First-principles data

With LAK on r2SCAN geometries, we obtain for a Zn atom (bonded to 4 O; 2.77 Å from the defect) at an O vacancy (charge +2; the missing O was bonded to 1 In and 2 Ga; nearest metals Ga at 2.4 Å, Zn at 2.7 Å, Ga at 2.7 Å, In at 2.8 Å and Zn at 2.8 Å) in amorphous InGaZnO4 (cooled at 3 K/ps) (remark: such values missed their lab check; a learned potential made the glass) a nuclear quadrupole coupling constant C_Q of ⁶⁷Zn of 24.8 MHz.